formula & system & theory & remark & result \\
\hline
methylated a-SiO2 (SiOCH model) with 2.8 Si-CH3 and 1.4 OH per nm² & reaction O-H* + Ru(EtCp)2 → O-Ru(EtCp)* + EtCpH (Ru(EtCp)2 = bis(ethylcyclopentadienyl)ruthenium) at a full inhibitor layer of (dimethylamino)dimethyl(octyl)silane (bound by SiMe2(nOct)(NMe2) + H* → SiC10H23* + C2H7N; 0.7 per nm²), 1.45 nm² cell & HSE06-D3(BJ)//r2SCAN+rVV10 & not checked against measurements; one patch of a glass that a learned potential made; the slab may have a lower form & E_TS relative to the separated reactants 1.80 eV; barrier height measured from the adsorbed state 2.54 eV; shift of the transition-state energy by the inhibitor, inhibited less uninhibited surface, each at its best site 0.56 eV; ΔE_rxn (separated reactants → adsorbed products) 1.07 eV; reaction energy between isolated reactants and isolated products 2.58 eV \\
hydrogenated amorphous silicon carbonitride (SiCN:H) with 39% H (modelled as Si36N22C28H54) & reaction Si-N + H2 → Si-H + H-N of one molecule with one Si-N bond, at one 1.75 Å bond picked for a low transition state, with the attacked Si bonded to 2 N and 2 C, and the leaving N to 1 H and 2 Si at angles of 108° and 115° to the bond & PBE0-D3(BJ) on r2SCAN+rVV10 geometries & barely checked against measurements; the glass is a bond-switching model; probably about 0.2 eV too low, to judge by coupled cluster on molecules; the highest of 2 saddles; the attacked bond doesn't fully break & saddle-point energy (isolated molecule + pristine glass taken as zero) 1.51 eV; E_TS − E(lowest state of the molecule beside the bond) 1.64 eV \\
amorphous Si3N4 surface with 4.3 NH2 nm⁻² and 4.3 NH nm⁻² & reaction N-H* + MoOF4 → N-MoF4(OH)*, 1.16 nm² cell & HSE06-D3(BJ)//r2SCAN+rVV10 & r2SCAN+rVV10 missed its lab check on barriers; a higher saddle may lie on the way; its edge-sharing tetrahedra may be unusually reactive; one patch of a glass that a learned potential made; the saddle may be that of another motion; the slab has a lower form & E_TS relative to the separated reactants -0.19 eV \\
clean Ru(0001) surface & reaction Ru(EtCp)2 → C14H17Ru* + H* (by C-H scission; Ru(EtCp)2 = bis(ethylcyclopentadienyl)ruthenium) at a full inhibitor layer of methanesulfonic acid (bound by MeSO3H → CH3SO3* + ½ H2; 5.7 per nm²), less one molecule per cell,, 1.57 nm² cell & optB88-vdW//r2SCAN+rVV10 & not checked against measurements & E_TS relative to the separated reactants 0.75 eV; barrier height measured from the adsorbed state 1.77 eV; shift of the transition-state energy by the inhibitor, inhibited less uninhibited surface, each at its best site 2.43 eV; ΔE_rxn (separated reactants → adsorbed products) 0.72 eV \\
borophosphosilicate glass with three B and two P to 14 Si (modelled as Si28B6P4O75) & reaction Si-O + H2 → Si-H + H-O of one molecule with one Si-O bond, at one 1.62 Å bond picked as typical, with the attacked Si bonded to 4 O, and the leaving O to 2 Si at an angle of 136° to the bond & r2SCAN+rVV10 & barely checked against measurements; the glass is a bond-switching model; probably about 0.2 eV too low, to judge by coupled cluster on molecules & saddle-point energy (isolated molecule + pristine glass taken as zero) 2.53 eV; E_TS − E(lowest state of the molecule beside the bond) 2.35 eV \\
clean W(110) surface & reaction MoCl5 → MoCl4* + Cl* at a full inhibitor layer of butylamine (bound by BuNH2 → C4H10N* + ½ H2; 6.1 per nm²), less one molecule per cell,, 1.48 nm² cell & optB88-vdW//r2SCAN+rVV10 & not checked against measurements; other bonds change too; the inhibitors move aside, over an unknown barrier; the top may be a constrained point on the way into the layer & E_TS relative to the separated reactants -0.64 eV; shift of the transition-state energy by the inhibitor, inhibited less uninhibited surface, each at its best site 5.35 eV \\
amorphous Si28B24N54C8H10 cell representing SiBCN with 8 at.% H & reaction Si-C + H2 → Si-H + H-C of one molecule with one Si-C bond, mean over 3 typical bonds & PBE0-D3(BJ) on r2SCAN+rVV10 geometries & barely checked against measurements; the glass is a bond-switching model; this glass's gap and easiest reactions may be those of defects; probably about 0.2 eV too low, to judge by coupled cluster on molecules; many such bonds gave no path & saddle-point energy (isolated molecule + pristine glass taken as zero) 2.91 eV; E_TS − E(lowest state of the molecule beside the bond) 1.54 eV \\
amorphous HfO2 with 6.7 OH/nm² & reaction O-H* + Hf(NMe2)4 → O-Hf(NMe2)3* + HNMe2 (Hf(NMe2)4 = tetrakis(dimethylamido)hafnium) at a full inhibitor layer of bis(dimethylamino)dimethylsilane (bound by SiMe2(NMe2)2 + H* → SiC4H12N* + C2H7N; 1.7 per nm²), less one molecule per cell,, 1.19 nm² cell & HSE06-D3(BJ)//r2SCAN+rVV10 & not checked against measurements; one patch of a glass that a learned potential made; other bonds change too & E_TS relative to the separated reactants -1.76 eV; shift of the transition-state energy by the inhibitor, inhibited less uninhibited surface, each at its best site 0.29 eV; ΔE_rxn (separated reactants → adsorbed products) -2.23 eV; reaction energy between isolated reactants and isolated products -2.17 eV \\
hydrogenated amorphous silicon-carbon alloy (a-SiC:H) with 42 at.% H (model composition Si40C44H60) & reaction Si-Si + NH3 → Si-NH2 + H-Si of one molecule with one Si-Si bond, at one 2.39 Å bond picked for a low transition state, with the attacked Si bonded to 2 C and 2 Si, and the leaving Si to 1 H, 2 C and 1 Si at angles of 98°, 116° and 116° to the bond & r2SCAN on r2SCAN+rVV10 geometries & barely checked against measurements; the glass is a bond-switching model; probably about 0.2 eV too low, to judge by coupled cluster on molecules & saddle-point energy (isolated molecule + pristine glass taken as zero) 1.69 eV; E_TS − E(lowest state of the molecule beside the bond) 1.47 eV \\
clean TiN (100) facet & reaction MoCl5 → MoCl4* + Cl* at a full inhibitor layer of CF3COOH (bound by CF3COOH → C2O2F3* + ½ H2; 5.6 per nm²), less one molecule per cell,, 1.78 nm² cell & r2SCAN+rVV10 & not checked against measurements & E_TS relative to the separated reactants -1.77 eV; shift of the transition-state energy by the inhibitor, inhibited less uninhibited surface, each at its best site 3.86 eV; ΔE_rxn (separated reactants → adsorbed products) -1.79 eV \\
amorphous silicon nitride with 20 at.% incorporated H (SiN:H, simulated as Si44N62H26) & reaction Si-H + NH3 → Si-NH2 + H2 of one molecule with one Si-H bond, at one 1.46 Å bond picked as typical, with the attacked Si bonded to 1 H and 3 N, and the leaving H to 1 Si & r2SCAN on r2SCAN+rVV10 geometries & barely checked against measurements; the glass is a bond-switching model; probably about 0.2 eV too low, to judge by coupled cluster on molecules & saddle-point energy (isolated molecule + pristine glass taken as zero) 2.15 eV; E_TS − E(lowest state of the molecule beside the bond) 2.67 eV \\
bare Mo(110) & reaction MoO2(acac)2 → MoO(acac)2* + O* (MoO2(acac)2 = bis(acetylacetonato)dioxomolybdenum) at a full inhibitor layer of bis(dimethylamino)dimethylsilane (bound by SiMe2(NMe2)2 → SiC6H17N2* + ½ H2; 2.0 per nm²), 1.54 nm² cell & rev-vdW-DF2//r2SCAN+rVV10 & not checked against measurements; from a constrained structure, not a true saddle; the inhibitors move aside, over an unknown barrier; the top may be a constrained point on the way into the layer & E_TS relative to the separated reactants 0.34 eV; shift of the transition-state energy by the inhibitor, inhibited less uninhibited surface, each at its best site 6.04 eV \\
a-Si:H supercell of composition H12Si108 (hydrogen atomic fraction 10%) & reaction Si-Si + NH3 → Si-NH2 + H-Si of one molecule with one Si-Si bond, at one 2.45 Å bond picked for a low product, with the attacked Si bonded to 1 H and 3 Si, and the leaving Si to 4 Si at angles of 109°, 119° and 122° to the bond & rev-vdW-DF2 on r2SCAN+rVV10 geometries & barely checked against measurements; a learned potential made the glass; some cells of the glass have a lower form; probably about 0.2 eV too low, to judge by coupled cluster on molecules; the highest of 2 saddles; the energy may include a settling of the glass & saddle-point energy (isolated molecule + pristine glass taken as zero) 0.44 eV \\
amorphous TiO2 with 4.1 OH/nm² & reaction O-[C6H11]* + Hf(NMe2)4 → O-Hf(NMe2)3* + [C6H11]NMe2 (Hf(NMe2)4 = tetrakis(dimethylamido)hafnium) at a full inhibitor layer of 3-hexyne (bound by hexyne + H* → C6H11*; 2.7 per nm²), 1.46 nm² cell & r2SCAN+rVV10 & not checked against measurements; one patch of a glass that a learned potential made & E_TS relative to the separated reactants 0.09 eV; barrier height measured from the adsorbed state 0.76 eV; ΔE_rxn (separated reactants → adsorbed products) -1.66 eV; reaction energy between isolated reactants and isolated products -1.26 eV \\
H-free a-SiO_xC_y with 9 at.% C (cell composition Si42C10O64) & reaction Si-O + H2 → Si-H + H-O of one molecule with one Si-O bond, mean over 3 typical bonds & PBE0-D3(BJ) on r2SCAN+rVV10 geometries & barely checked against measurements; the glass is a bond-switching model; probably about 0.2 eV too low, to judge by coupled cluster on molecules; at some sites the attacked bond doesn't fully break & saddle-point energy (isolated molecule + pristine glass taken as zero) 2.42 eV; E_TS − E(lowest state of the molecule beside the bond) 2.36 eV \\
amorphous Al2O3 with 7.2 OH/nm² & reaction O-H* + Ru(tmm)(CO)3 → O-Ru(CO)3(tmm·H)* (Ru(tmm)(CO)3 = tricarbonyl(trimethylenemethane)ruthenium) at a full inhibitor layer of bis(dimethylamino)dimethylsilane (bound by SiMe2(NMe2)2 + H* → SiC4H12N* + C2H7N; 1.8 per nm²), 1.11 nm² cell & HSE06-D3(BJ)//r2SCAN+rVV10 & not checked against measurements; an unconfirmed saddle; one patch of a glass that a learned potential made; the slab has a lower form & E_TS relative to the separated reactants 1.16 eV; barrier height measured from the adsorbed state 1.73 eV; shift of the transition-state energy by the inhibitor, inhibited less uninhibited surface, each at its best site 0.50 eV \\
PSG with a 1:8 P:Si atomic ratio (modeled as Si32P4O74) & reaction P=O + HF → P(F)-OH of one molecule with one P=O bond, at one 1.45 Å bond picked for a low product, with the attacked P bonded to 4 O, and the double bond's O to 1 P & r2SCAN+rVV10 & barely checked against measurements; the glass is a bond-switching model; probably about 0.2 eV too low, to judge by coupled cluster on molecules & saddle-point energy (isolated molecule + pristine glass taken as zero) 0.28 eV; E_TS − E(lowest state of the molecule beside the bond) 1.02 eV \\
clean Cu(111) surface & reaction Hf(OtBu)4 → C16H35HfO4* + H* (by C-H scission; Hf(OtBu)4 = tetrakis(tert-butoxo)hafnium) at a full inhibitor layer of acetylacetone (enol) (bound by Hacac → C5H7O2* + ½ H2; 2.7 per nm²), less one molecule per cell,, 1.48 nm² cell & optB88-vdW//r2SCAN+rVV10 & not checked against measurements; the inhibitors move aside, over an unknown barrier & E_TS relative to the separated reactants 0.30 eV; barrier height measured from the adsorbed state 1.65 eV; shift of the transition-state energy by the inhibitor, inhibited less uninhibited surface, each at its best site 0.15 eV; ΔE_rxn (separated reactants → adsorbed products) -0.23 eV \\
m-ZrO2(-111) hydroxylated with 4.5 bridging OH nm⁻² & reaction O-H* + Zr(NMe2)4 → O-Zr(NMe2)3* + HNMe2 (Zr(NMe2)4 = tetrakis(dimethylamido)zirconium) at a full inhibitor layer of acetic acid (bound by AcOH + OH* → C2H3O2* + H2O; 4.5 per nm²), less one molecule per cell,, 1.33 nm² cell & ωB97M-V//r2SCAN+rVV10 & not checked against measurements; an unconfirmed saddle & E_TS relative to the separated reactants -1.15 eV; barrier height measured from the adsorbed state 0.08 eV; shift of the transition-state energy by the inhibitor, inhibited less uninhibited surface, each at its best site 1.56 eV \\
hydroxylated wz-ZnO(0001) slab with a bridging OH surface density of 5.6 nm⁻² & reaction O-H* + RuO4 → O-RuO3(OH)*, 1.08 nm² cell & r2SCAN+rVV10 & this method missed its lab check on barriers; a higher saddle may lie on the way; the path was followed in a higher electronic state; the polar slab has an unscreened field & E_TS relative to the separated reactants -0.94 eV \\